DFT results

[EAM (force field)] Co2Al5 in P63/mmc, -0.8% biaxial strain in the (11-20) plane (remark: doubtful: the cells may differ in a second way, such as a distortion that only some of them made, so their differences needn't come from the stated change): energy difference ΔE with respect to the unstrained lattice = -11.23 meV/atom, average of the two in-plane principal stresses (tension taken as positive) = -0.006 GPa
[PBEsol] cubic trimanganese silicide (Mn3Si) in Fm-3m, uniaxial [111] strain of +1%, laterally clamped (remark: doubtful): orbital moment of the most magnetic element = 0.012 μB, energy difference ΔE with respect to the unstrained lattice = 1.188 meV/atom, σ (uniaxial, tension positive) = 4.017 GPa